Computed values

Task: estimate the HISS result for the vacancy next to O at an interstitial site (V_Ge–O_i) in Ge (net spin 0 μB at charge 0 and 1 μB at charge -1) (remark: such barriers missed their lab check, and real ones can be far lower).
Answer: classical capture barrier from the configuration-coordinate curves (electron capture at charge 0) 0.61 eV, Marcus capture barrier (electron capture at charge 0) 0.51 eV and Marcus capture barrier (hole capture at charge -1) 0.20 eV

Q: What does transition-state theory on HSE06-D3(BJ)//r²SCAN+rVV10 give for the etch step (*Ge)(*Si)(*SiF)GeF + HF(g) → (*Ge)(*Si)GeF2 + *SiHF (HF breaking the Ge-Si dimer bond) on Si0.5Ge0.5(100)-(2×1):F (one F per dimer atom) (at the Ge that starts bonded to F at 1.75, Si at 2.40, Si at 2.47 and Ge at 2.44 Å, whose 2.47 Å bond breaks, 1.22 nm² cell) (remark: r2SCAN+rVV10 missed its lab check on barriers; one random arrangement of the alloy)?
A: The log10 of the rate of crossing the barrier in s⁻¹ (from the gas at 1 Torr, per free site, 25 °C) is -17.7, the log10 of the rate of crossing the barrier in s⁻¹ (from the gas at 1 Torr, per free site, 250 °C) is -8.8, the log10 of the rate of crossing the barrier in s⁻¹ (from the gas at 1 Torr, per free site, 600 °C) is -3.9, the log10 of the rate constant of crossing the barrier in s⁻¹ (from the adsorbed state, 25 °C) is -15.1, the log10 of the rate constant of crossing the barrier in s⁻¹ (from the adsorbed state, 250 °C) is -3.0 and the log10 of the rate constant of crossing the barrier in s⁻¹ (from the adsorbed state, 600 °C) is 3.3.

Q: What does r²SCAN+rVV10 give for the 6-cation-layer free-standing (0001) slab of hexagonal wurtzite AlN (P63mc) (2×2 cell, with 1 × (NH2⁻ added on the positive face and H⁺ added on the negative face) per 33 Å² cell) (remark: not checked against measurements; unsure, as the film's gap is nearly or fully closed in r2SCAN+rVV10; without spin, though a triplet is lower in r2SCAN+rVV10; includes the effect of the field from its faces' net charge; it may have no barrier to the lower form; only metastable)?
A: The excess energy per surface area (mean of both faces, relative to the crystal and free NH3 at 0 K) is 2.697 J/m², the energy relative to the bulk wurtzite (P63mc) phase and free NH3 at 0 K is 467.5 meV per cation and the energy above the lowest structure found for this film is 114 meV per cation.

Q: What does DFT-r2SCAN give for an interstitial N2 molecule in amorphous Ga-Zn oxide (Ga:Zn = 1:1) (Fermi level at the conduction band minimum, against N2 gas) (remark: a learned potential made the glass; not checked against measurements; without dispersion)?
A: The standard deviation over sites beside voids of the formation energy (charge 0) is 0.30 eV.